(101) surface of α-cristobalite SiO2 with 4.9 Q³ silanols/nm², band of the O-H stretch of OH bonded to Si (3 modes per cell) at the reacting site before the step O-H* + SiPh(OMe)3 → O-SiPh(OMe)2* + MeOH, cell area 1.6 nm²
functional: PBEsol
remark: not checked against measurements; rough, from few k-points
infrared intensity (per cell, summed over both in-plane directions): 1200 km/mol

Si(001)-(2×1):H surface (termination intact outside the sites involved), band of the rock of GeH3 bonded to Ge (4 modes per cell) at the reacting site after the step Ge2H6(g) → GeH3* + GeH3* (at the two atoms of one dimer (bare Ge and bare Ge)), cell area 2.4 nm²
functional: PBEsol
remark: not checked against measurements; the product may have lower forms; rough, from few k-points
infrared intensity (per cell, summed over both in-plane directions): 21 km/mol